- PtI2Br (space group C2/c, monoclinic), -2% (001) biaxial strain: MACE-MPA-0 (machine-learned potential) strain-induced change in total energy 1.089 meV per atom, direction-averaged in-plane stress σip (positive for tension) -0.276 GPa
- Cs2UO2Cl4 (space group C2/m), +4.5% biaxial strain in the (010) plane, other dimensions held: r²SCAN+SOC strain-induced change in total energy 11.05 meV per atom, direction-averaged in-plane stress σip (positive for tension) 1.132 GPa